CsAgH2I4 [I422] was studied in PBEsol, where its ΔH<sub>f</sub> equals -0.4 eV atom⁻¹.

tetragonal Ba<sub>2</sub>SrSnO [P4/mmm] was studied in MACE-MPA-0 (machine-learned potential), where its ΔH<sub>f</sub> equals -1.5 eV atom⁻¹.